Computed values

Calculations on F on O's site next to a vacancy of Al in alpha-Al2O3 [R-3c] (charge -1, spin 1/2, about C1 symmetry, nucleus: Al with 6 O at 1.75 to 2.08 Å, 1.94 Å from the atom with the most spin) with DFT-HSE06 yield a quadrupole coupling eQVzz/h of ²⁷Al of -6.18 MHz, a field-gradient asymmetry η of 0.43, a net spin on the atom (in its Voronoi cell) of -0.006 electrons, a net s spin on the atom (in its PAW sphere) of -0.002 electrons, a net p spin on the atom (in its PAW sphere) of -0.003 electrons and a net d spin on the atom (in its PAW sphere) of -0.001 electrons.
With DD-PBE0 on HSE06 geometries, we obtain for P on Al's site in wurtzite AlN [P63mc] (charge -1, spin 1/2, about Cs symmetry, nucleus: Al with 4 N at 1.82 to 1.91 Å, 3.5 Å from the atom with the most spin, mean of 2 alike) (remark: this charge is never the stable one) a quadrupole coupling eQVzz/h of ²⁷Al of -6.67 MHz and a net spin on the atom (in its Voronoi cell) of 0.002 electrons.